{"compound": "WAl5", "space_group": "P6322", "system": "Co substituting for W, 12.5% Co", "method": "r2SCAN+rVV10", "average DOS within approximately ±0.4 eV of the Fermi level [states/eV per atom]": 0.222}